{"formula": "amorphous SiO2 with 4.1×10¹⁴ OH/cm²", "case": "reaction Ru(tmm)(CO)3 → Ru(tmm)(CO)2* + CO (Ru(tmm)(CO)3 = tricarbonyl(trimethylenemethane)ruthenium) at a full inhibitor layer of 2,2,6,6-tetramethyl-3,5-heptanedione (enol) (bound by Hthd + OH* → C11H19O2* + H2O; 1.4 per nm²), 1.45 nm² cell, gas at 10 Pa", "xc": "transition-state theory on ωB97M-V//r2SCAN+rVV10", "remark": "not checked against measurements; an unconfirmed saddle; one patch of a glass that a learned potential made; the reference layer relaxed to a lower form; the slab has a lower form; with estimated vibrations", "Arrhenius activation energy of the reaction from the adsorbed state (250 °C) [eV]": 1.83, "log10 of the rate constant of the reaction from the adsorbed state in s⁻¹ (250 °C)": -5.7, "log10 of the reverse rate constant in s⁻¹ (250 °C)": 7.2, "log10 of the reaction probability per collision (250 °C)": -18.6}